With r2SCAN+rVV10, we obtain for the reaction Si-H* + InMe3 → Si-InMe2* + CH4 (ligand exchange on a hydrogen-ended surface) on Si(100)-(2×1), with one H on each dimer atom (1.18 nm² cell) an In-Si bond length of the newly formed bond in the product of 2.59 Å.